Simulation summary

At the GW (G0W0 from PBE) level, AlGa₂P₃ [I4̄m2] ((001) biaxial strain, ε = +1%) shows a calculated Eg (direct) of 2.295 eV.
At the HSE06@PBE level, ordered Mg₀.₅Cd₀.₅S [R3m] ((101̄0) biaxial strain, ε = +1.5%) shows a calculated Eg (direct) of 2.763 eV.
According to r2SCAN, TaCrAlC [P3̄m1] (under 15 GPa) has a density of states within about 0.2 eV of the Fermi energy of 0.333 states/eV per atom.
According to AM05, BaPbZr₂O₆ [Amm2] ((001) biaxial strain, ε = +4.5%) (remark: doubtful) has an orientationally averaged effective hole mass (harmonic average) of 1.443 m₀.
According to MS2, TaSbO₅ [P2/m] has a volume of 12.2 Å^3/atom.
According to r2SCAN+D3(BJ), ordered W₀.₅Mo₀.₅S₁.₇₅Se₀.₂₅ [P3m1] (under 2 GPa) has a relative volume change of -3.565 %.
According to PET-OMAD-S (machine-learned potential), K₂Mg₅Sn₃ [I4/mmm] has a volume of 28.4 Å^3/atom.
According to PET-OMAD-S+D3(BJ) (machine-learned potential), Hf₂SnPtS₈ [P2/m] has a lowest Γ-point phonon frequency excluding acoustic modes (imaginary reported as negative) of 33.46 1/cm.
According to PBEsol, GeSiCSn [Pmn21] (-3% uniaxial strain along [100]) has a cell length a of 3.006 Å, a lattice parameter b of 8.563 Å, a lattice parameter c of 5.114 Å, a calculated density of 5.838 g cm⁻³, a mean NN distance of 2.137 Å and a minimum first-shell coordination distance d_min of Si of 1.856 Å.
At the LDA+SOC level, MoSi2-type Hf2Cu [I4/mmm] (+1.6% biaxial strain in the (001) plane, other dimensions held) shows a density of states within about 0.2 eV of the Fermi energy of 0.557 states/eV per atom and a mean Fermi speed of 3.633 10⁵ m/s.
According to r2SCAN, ordered Cd₀.₅Zn₀.₅S [P3m1] (ordering with P3m1 symmetry, 25% of pairs unlike) has a volume of 22.4 Å^3/atom.
At the PBE level, ordered Ba₀.₅Ca₀.₅TiO₃ [Cm] shows a volume of 12.8 Å^3/atom.